Relaxed structures from a DFT study of interstitial F at the 90° Shockley partial in Si (Fd-3m)

They can include metastable forms and reference structures, such as a clean host or a free molecule. Learned potentials proposed many of the starting structures, and made any amorphous part.

The defect in the dipole's cell (FSi576, net moment 1 μB), relaxed in r2SCAN:
577
Lattice="18.8433 -18.9121 -0.0004 21.0148 18.9121 -0.0003 0 0 15.3992" pbc="T T T"
Si 16.455 -12.99 0.046
Si 23.083 -12.99 0.044
Si 18.67 -12.202 0.039
Si 25.255 -12.155 0.037
Si 11.929 -9.85 0.033
Si 14.168 -9.049 0
Si 9.705 -5.788 0.048
Si 30.719 5.794 0.045
Si 32.95 6.663 0.049
Si 26.255 9.057 0.008
Si 21.785 9.853 0
Si 28.494 9.858 0.035
Si 15.176 12.161 0.026
Si 21.755 12.213 0.037
Si 17.347 12.999 0.036
Si 23.97 13.001 0.049
Si 21.008 -16.15 0.098
Si 16.552 -15.349 0.087
Si 7.475 -6.655 0.053
Si 9.695 -3.371 0.068
Si 31.839 -2.948 0.084
Si 5.069 -2.747 0.107
Si 35.354 2.757 0.099
Si 8.645 2.899 0.128
Si 30.735 3.375 0.061
Si 4.34 3.57 0.1
Si 17.252 15.351 0.085
Si 23.873 15.36 0.089
Si 19.426 16.162 0.092
Si 37.951 -0.392 0.174
Si 2.486 0.405 0.185
Si 35.692 0.4 0.224
Si 4.741 -0.391 0.256
Si 31.488 -0.656 0.388
Si 9.089 0.621 0.531
Si 29.227 -0.8 1.014
Si 11.357 0.629 1.424
Si 15.739 -0.397 1.693
Si 24.68 0.42 1.706
Si 26.375 -5.911 1.847
Si 26.438 -3.567 1.802
Si 13.147 -3.474 1.824
Si 19.901 -3.54 1.83
Si 28.669 -2.92 1.801
Si 15.447 -2.742 1.82
Si 22.14 -2.734 1.822
Si 22.417 -0.384 1.767
Si 18 0.394 1.759
Si 18.282 2.743 1.818
Si 24.965 2.762 1.837
Si 11.773 2.911 1.784
Si 13.988 3.596 1.803
Si 20.516 3.552 1.834
Si 14.051 5.934 1.842
Si 15.293 -9.84 1.929
Si 21.948 -9.84 1.918
Si 28.519 -9.795 1.866
Si 17.525 -9.055 1.918
Si 24.145 -9.031 1.908
Si 30.739 -6.782 1.86
Si 17.559 -6.692 1.876
Si 24.167 -6.685 1.869
Si 13.084 -5.855 1.88
Si 19.792 -5.9 1.869
Si 27.268 3.474 1.852
Si 20.628 5.911 1.871
Si 27.341 5.861 1.892
Si 16.258 6.701 1.865
Si 22.861 6.704 1.882
Si 9.684 6.8 1.86
Si 16.283 9.044 1.904
Si 22.897 9.067 1.92
Si 11.902 9.812 1.864
Si 18.478 9.853 1.916
Si 25.129 9.852 1.934
Si 17.696 -16.141 2.017
Si 19.893 -15.347 2.015
Si 13.088 -13.019 1.981
Si 19.787 -12.991 1.969
Si 15.316 -12.211 1.966
Si 21.985 -12.195 1.962
Si 10.814 -9.026 1.96
Si 10.826 -6.621 1.961
Si 32.925 -5.997 1.96
Si 6.319 -5.885 1.983
Si 32.88 -3.671 2.029
Si 6.246 -3.513 2.02
Si 35.001 -2.762 2.021
Si 8.467 -2.648 2.029
Si 31.946 2.655 2.025
Si 5.438 2.77 2.035
Si 34.173 3.52 2.015
Si 7.565 3.662 2.04
Si 7.506 5.994 1.968
Si 29.598 6.628 1.961
Si 29.609 9.034 1.961
Si 18.444 12.207 1.957
Si 25.107 12.222 1.968
Si 20.641 13.004 1.967
Si 20.539 15.359 2.01
Si 22.736 16.154 2.021
Si 1.417 -0.398 2.101
Si 39.026 0.412 2.09
Si 34.623 -0.415 2.17
Si 5.807 0.423 2.206
Si 32.333 0.311 2.333
Si 8.086 -0.31 2.39
F 28.926 0.315 2.367
Si 12.371 -0.304 3.419
Si 25.687 -0.4 3.643
Si 14.664 0.405 3.592
Si 25.429 -2.751 3.739
Si 12.025 -2.646 3.741
Si 19.079 -0.401 3.688
Si 21.334 0.411 3.695
Si 14.994 2.749 3.719
Si 17.216 3.538 3.746
Si 10.771 3.759 3.734
Si 18.638 -9.842 3.847
Si 25.226 -9.82 3.838
Si 14.168 -9.048 3.85
Si 20.852 -9.048 3.838
Si 27.422 -9.043 3.793
Si 14.197 -6.667 3.809
Si 20.883 -6.69 3.799
Si 27.426 -6.72 3.777
Si 29.646 -6.044 3.775
Si 16.452 -5.902 3.796
Si 23.098 -5.886 3.791
Si 29.676 -3.734 3.762
Si 16.551 -3.54 3.751
Si 23.201 -3.53 3.752
Si 18.813 -2.751 3.751
Si 21.603 2.762 3.756
Si 23.861 3.557 3.767
Si 17.323 5.894 3.785
Si 23.967 5.918 3.805
Si 10.778 6.064 3.773
Si 12.997 6.741 3.771
Si 19.536 6.7 3.799
Si 26.222 6.683 3.82
Si 13.002 9.061 3.79
Si 19.571 9.058 3.836
Si 15.201 9.828 3.834
Si 21.785 9.853 3.849
Si 21.008 -16.15 3.948
Si 16.555 -15.349 3.933
Si 16.456 -12.989 3.895
Si 23.083 -12.989 3.894
Si 18.671 -12.201 3.888
Si 25.255 -12.155 3.886
Si 11.929 -9.847 3.884
Si 7.476 -6.654 3.902
Si 9.706 -5.786 3.897
Si 9.696 -3.37 3.918
Si 27.869 0.484 3.876
Si 28.352 2.787 3.857
Si 35.358 2.758 3.947
Si 30.73 3.389 3.934
Si 4.34 3.57 3.949
Si 30.718 5.805 3.901
Si 32.95 6.667 3.902
Si 26.254 9.063 3.854
Si 28.495 9.86 3.885
Si 15.175 12.16 3.882
Si 21.755 12.213 3.887
Si 17.346 13 3.887
Si 23.97 13.001 3.898
Si 17.252 15.352 3.939
Si 23.873 15.36 3.939
Si 19.427 16.163 3.942
Si 31.807 -2.886 3.963
Si 5.069 -2.747 3.957
Si 37.954 -0.391 4.014
Si 2.485 0.405 4.034
Si 8.645 2.899 3.978
Si 4.741 -0.391 4.106
Si 35.699 0.404 4.069
Si 31.348 -0.609 4.331
Si 9.089 0.62 4.381
Si 11.358 0.629 5.273
Si 29.124 -0.619 5.423
Si 15.74 -0.395 5.541
Si 22.389 -0.382 5.625
Si 18.001 0.394 5.606
Si 24.642 0.423 5.599
Si 11.774 2.911 5.633
Si 28.52 -9.794 5.715
Si 30.74 -6.784 5.711
Si 17.558 -6.692 5.726
Si 24.163 -6.691 5.721
Si 13.085 -5.852 5.729
Si 19.791 -5.9 5.719
Si 26.37 -5.923 5.701
Si 26.433 -3.584 5.676
Si 13.149 -3.472 5.674
Si 19.899 -3.542 5.68
Si 28.646 -2.899 5.66
Si 15.449 -2.741 5.669
Si 22.135 -2.734 5.675
Si 18.281 2.743 5.667
Si 24.952 2.772 5.698
Si 13.988 3.596 5.652
Si 20.516 3.552 5.684
Si 14.052 5.934 5.691
Si 20.628 5.911 5.72
Si 16.258 6.7 5.715
Si 22.86 6.705 5.734
Si 9.684 6.801 5.709
Si 11.904 9.811 5.713
Si 13.093 -13.017 5.83
Si 19.786 -12.993 5.819
Si 15.319 -12.209 5.815
Si 21.983 -12.197 5.812
Si 15.294 -9.839 5.779
Si 21.946 -9.843 5.768
Si 17.525 -9.055 5.767
Si 10.815 -9.021 5.811
Si 24.142 -9.035 5.759
Si 10.828 -6.617 5.811
Si 32.922 -5.984 5.808
Si 6.319 -5.885 5.833
Si 27.228 3.565 5.767
Si 27.323 5.923 5.769
Si 7.506 5.994 5.818
Si 29.597 6.64 5.819
Si 16.283 9.043 5.754
Si 29.611 9.042 5.813
Si 22.897 9.068 5.77
Si 18.478 9.853 5.765
Si 25.129 9.852 5.784
Si 18.444 12.207 5.806
Si 25.107 12.222 5.817
Si 20.641 13.004 5.817
Si 17.695 -16.142 5.866
Si 19.892 -15.349 5.864
Si 32.872 -3.654 5.879
Si 6.247 -3.512 5.869
Si 34.999 -2.757 5.87
Si 8.467 -2.647 5.879
Si 39.02 0.411 5.939
Si 31.963 2.659 5.88
Si 5.437 2.77 5.885
Si 34.182 3.523 5.862
Si 7.566 3.663 5.89
Si 20.54 15.36 5.86
Si 22.736 16.154 5.87
Si 1.414 -0.398 5.95
Si 34.639 -0.408 6.011
Si 5.807 0.423 6.056
Si 8.086 -0.31 6.24
Si 32.365 0.321 6.188
Si 12.372 -0.304 7.269
Si 28.013 0.33 7.343
Si 14.665 0.405 7.441
Si 19.069 -0.399 7.541
Si 25.729 -0.39 7.489
Si 27.421 -9.049 7.643
Si 20.883 -6.69 7.649
Si 27.426 -6.729 7.629
Si 29.645 -6.055 7.627
Si 16.451 -5.902 7.646
Si 23.096 -5.886 7.641
Si 29.66 -3.752 7.597
Si 16.55 -3.54 7.601
Si 23.199 -3.529 7.604
Si 18.811 -2.751 7.601
Si 25.418 -2.734 7.589
Si 12.025 -2.645 7.59
Si 21.317 0.414 7.553
Si 14.994 2.748 7.569
Si 28.391 2.673 7.628
Si 21.594 2.764 7.611
Si 17.217 3.536 7.595
Si 23.851 3.559 7.626
Si 10.771 3.759 7.584
Si 17.323 5.892 7.635
Si 10.778 6.064 7.622
Si 12.997 6.739 7.62
Si 19.537 6.699 7.649
Si 13.003 9.059 7.639
Si 16.456 -12.989 7.745
Si 23.082 -12.991 7.743
Si 18.671 -12.202 7.738
Si 25.254 -12.157 7.736
Si 11.929 -9.848 7.733
Si 18.637 -9.842 7.697
Si 25.225 -9.823 7.688
Si 14.168 -9.048 7.7
Si 20.852 -9.048 7.688
Si 14.197 -6.667 7.659
Si 9.706 -5.785 7.748
Si 23.963 5.922 7.659
Si 26.209 6.71 7.692
Si 32.95 6.664 7.75
Si 19.572 9.057 7.686
Si 26.248 9.081 7.716
Si 15.201 9.831 7.682
Si 21.786 9.853 7.699
Si 28.494 9.864 7.738
Si 15.173 12.164 7.726
Si 21.756 12.212 7.736
Si 17.345 13.001 7.736
Si 23.971 13 7.748
Si 21.007 -16.151 7.797
Si 16.556 -15.349 7.784
Si 7.476 -6.651 7.754
Si 9.696 -3.369 7.768
Si 31.784 -2.88 7.804
Si 5.07 -2.747 7.806
Si 35.361 2.757 7.796
Si 8.645 2.898 7.828
Si 30.726 3.381 7.768
Si 4.339 3.569 7.799
Si 30.718 5.797 7.75
Si 17.251 15.353 7.785
Si 23.875 15.36 7.788
Si 19.426 16.163 7.791
Si 37.954 -0.391 7.869
Si 2.485 0.404 7.883
Si 35.699 0.402 7.92
Si 4.741 -0.391 7.955
Si 31.319 -0.597 8.149
Si 9.089 0.62 8.231
Si 11.358 0.629 9.123
Si 29.07 -0.6 9.163
Si 15.737 -0.396 9.393
Si 24.642 0.412 9.424
Si 26.368 -5.922 9.548
Si 26.437 -3.583 9.514
Si 13.148 -3.474 9.524
Si 19.897 -3.541 9.531
Si 28.648 -2.886 9.486
Si 15.447 -2.742 9.52
Si 22.131 -2.733 9.524
Si 22.392 -0.381 9.471
Si 17.996 0.394 9.46
Si 18.279 2.743 9.52
Si 24.962 2.755 9.538
Si 11.773 2.911 9.483
Si 13.988 3.595 9.502
Si 20.511 3.553 9.538
Si 14.052 5.934 9.541
Si 15.294 -9.839 9.628
Si 21.946 -9.844 9.618
Si 28.52 -9.798 9.565
Si 17.525 -9.055 9.617
Si 24.141 -9.036 9.608
Si 30.743 -6.793 9.558
Si 17.558 -6.692 9.576
Si 24.163 -6.693 9.569
Si 13.084 -5.854 9.579
Si 19.79 -5.9 9.569
Si 27.263 3.493 9.553
Si 20.625 5.911 9.572
Si 27.333 5.872 9.595
Si 16.259 6.698 9.563
Si 22.857 6.706 9.587
Si 9.684 6.798 9.56
Si 16.284 9.04 9.6
Si 22.895 9.069 9.623
Si 11.905 9.805 9.563
Si 18.479 9.851 9.614
Si 25.125 9.86 9.643
Si 17.696 -16.141 9.716
Si 19.892 -15.348 9.715
Si 13.092 -13.019 9.679
Si 19.786 -12.993 9.669
Si 15.318 -12.21 9.664
Si 21.983 -12.198 9.662
Si 10.814 -9.025 9.66
Si 10.827 -6.62 9.661
Si 32.921 -5.983 9.653
Si 6.319 -5.883 9.684
Si 32.867 -3.652 9.712
Si 6.247 -3.511 9.72
Si 34.996 -2.758 9.716
Si 8.467 -2.647 9.729
Si 31.96 2.655 9.717
Si 5.436 2.769 9.735
Si 34.18 3.521 9.708
Si 7.565 3.661 9.74
Si 7.506 5.993 9.667
Si 29.594 6.63 9.663
Si 29.609 9.035 9.662
Si 18.446 12.205 9.653
Si 25.105 12.227 9.673
Si 20.642 13.003 9.666
Si 20.543 15.359 9.707
Si 22.738 16.153 9.719
Si 1.418 -0.398 9.8
Si 39.028 0.412 9.787
Si 34.63 -0.41 9.86
Si 5.805 0.423 9.906
Si 32.346 0.311 10.011
Si 8.085 -0.31 10.09
Si 12.371 -0.304 11.12
Si 28.005 0.321 11.102
Si 25.728 -0.388 11.318
Si 14.664 0.405 11.293
Si 29.661 -3.752 11.424
Si 25.423 -2.734 11.427
Si 12.024 -2.646 11.441
Si 19.07 -0.401 11.393
Si 21.32 0.411 11.4
Si 14.993 2.749 11.421
Si 17.215 3.537 11.448
Si 10.771 3.758 11.434
Si 18.638 -9.841 11.547
Si 25.225 -9.824 11.537
Si 14.167 -9.05 11.549
Si 20.852 -9.048 11.538
Si 27.421 -9.049 11.492
Si 14.196 -6.669 11.509
Si 20.883 -6.689 11.498
Si 27.426 -6.73 11.473
Si 29.646 -6.056 11.469
Si 16.45 -5.903 11.496
Si 23.097 -5.884 11.488
Si 16.549 -3.541 11.451
Si 23.201 -3.528 11.45
Si 18.809 -2.752 11.452
Si 28.39 2.652 11.461
Si 21.602 2.761 11.458
Si 23.861 3.552 11.466
Si 17.322 5.893 11.486
Si 23.967 5.914 11.505
Si 10.778 6.063 11.473
Si 12.997 6.738 11.472
Si 19.535 6.7 11.501
Si 26.221 6.679 11.524
Si 13.003 9.058 11.49
Si 19.57 9.058 11.537
Si 15.203 9.824 11.527
Si 21.006 -16.151 11.648
Si 16.557 -15.347 11.634
Si 16.457 -12.988 11.594
Si 23.082 -12.991 11.593
Si 18.672 -12.201 11.588
Si 25.254 -12.158 11.586
Si 11.928 -9.851 11.583
Si 7.475 -6.654 11.603
Si 9.705 -5.787 11.598
Si 9.696 -3.371 11.618
Si 31.79 -2.893 11.649
Si 35.362 2.759 11.643
Si 30.726 3.373 11.608
Si 4.338 3.569 11.65
Si 30.717 5.792 11.596
Si 32.948 6.662 11.598
Si 26.254 9.06 11.559
Si 21.784 9.854 11.551
Si 28.494 9.859 11.586
Si 15.179 12.155 11.565
Si 21.755 12.213 11.588
Si 17.348 12.998 11.583
Si 23.969 13.003 11.602
Si 17.258 15.35 11.626
Si 23.873 15.362 11.641
Si 19.431 16.162 11.637
Si 5.069 -2.746 11.657
Si 37.962 -0.392 11.715
Si 2.483 0.404 11.736
Si 8.645 2.898 11.678
Si 4.74 -0.391 11.807
Si 35.711 0.404 11.756
Si 31.337 -0.609 11.993
Si 9.089 0.62 12.081
Si 29.07 -0.617 12.906
Si 11.357 0.629 12.974
Si 15.739 -0.396 13.244
Si 28.657 -2.894 13.32
Si 22.395 -0.386 13.318
Si 18 0.394 13.311
Si 24.65 0.411 13.258
Si 11.773 2.911 13.334
Si 28.519 -9.796 13.415
Si 30.742 -6.787 13.404
Si 17.558 -6.693 13.426
Si 24.164 -6.691 13.417
Si 13.084 -5.855 13.429
Si 19.79 -5.901 13.419
Si 26.371 -5.921 13.393
Si 26.441 -3.583 13.354
Si 13.148 -3.474 13.374
Si 19.898 -3.543 13.38
Si 15.448 -2.742 13.37
Si 22.132 -2.735 13.371
Si 18.281 2.743 13.369
Si 24.967 2.753 13.384
Si 27.269 3.478 13.396
Si 13.987 3.595 13.353
Si 20.516 3.551 13.385
Si 14.051 5.934 13.393
Si 20.628 5.91 13.421
Si 27.337 5.862 13.444
Si 16.257 6.701 13.415
Si 22.86 6.703 13.433
Si 9.684 6.8 13.41
Si 11.904 9.808 13.413
Si 13.093 -13.016 13.527
Si 19.786 -12.993 13.519
Si 15.319 -12.209 13.514
Si 21.983 -12.197 13.512
Si 15.293 -9.839 13.478
Si 21.946 -9.843 13.468
Si 17.525 -9.055 13.467
Si 10.813 -9.026 13.509
Si 24.142 -9.035 13.457
Si 10.826 -6.621 13.51
Si 32.931 -6.005 13.495
Si 6.319 -5.885 13.533
Si 32.894 -3.682 13.54
Si 7.506 5.994 13.517
Si 29.596 6.627 13.51
Si 16.282 9.043 13.452
Si 29.609 9.033 13.51
Si 22.897 9.065 13.471
Si 25.129 9.849 13.487
Si 18.477 9.853 13.466
Si 18.444 12.207 13.505
Si 25.107 12.22 13.52
Si 20.641 13.004 13.517
Si 17.693 -16.142 13.568
Si 19.891 -15.349 13.565
Si 6.246 -3.513 13.569
Si 35.01 -2.766 13.559
Si 8.467 -2.648 13.579
Si 39.019 0.411 13.643
Si 31.965 2.66 13.562
Si 5.437 2.77 13.585
Si 34.185 3.525 13.559
Si 7.565 3.662 13.59
Si 20.539 15.36 13.559
Si 22.734 16.155 13.572
Si 1.413 -0.397 13.654
Si 34.662 -0.414 13.698
Si 32.396 0.321 13.821
Si 5.807 0.423 13.756
Si 8.086 -0.31 13.94
Si 28.01 0.327 14.842
Si 12.371 -0.305 14.969
Si 14.663 0.405 15.143
Si 19.078 -0.4 15.243
Si 25.735 -0.398 15.151
Si 27.422 -9.046 15.343
Si 20.883 -6.691 15.348
Si 27.423 -6.725 15.323
Si 29.644 -6.055 15.318
Si 16.451 -5.902 15.346
Si 23.098 -5.887 15.338
Si 29.678 -3.746 15.267
Si 16.551 -3.54 15.301
Si 23.2 -3.531 15.298
Si 18.812 -2.751 15.301
Si 25.422 -2.739 15.267
Si 12.024 -2.647 15.291
Si 21.331 0.41 15.25
Si 28.407 2.649 15.313
Si 14.994 2.748 15.27
Si 21.603 2.761 15.307
Si 17.216 3.538 15.296
Si 23.864 3.552 15.311
Si 10.771 3.759 15.284
Si 17.322 5.894 15.336
Si 10.778 6.064 15.323
Si 12.996 6.741 15.322
Si 19.536 6.699 15.349
Si 13.001 9.061 15.341
Si 18.637 -9.842 15.397
Si 25.225 -9.821 15.387
Si 20.852 -9.049 15.388
Si 14.197 -6.668 15.359
Si 23.968 5.914 15.354
Si 26.224 6.675 15.371
Si 19.571 9.058 15.386
Si 15.201 9.829 15.382
